Computed values

formula	case	theory	remark	length of the new H-Al bond in the product [Å]
amorphous Al2O3 with 7.2 OH per nm²	reaction C4H4N* + H2 → pyrrole + H* at a full inhibitor layer of pyrrole (bound by pyrrole + OH* → C4H4N* + H2O; 2.7 per nm²), 1.11 nm² cell	r²SCAN+rVV10	one patch of a glass that a learned potential made; the slab has a lower form	1.71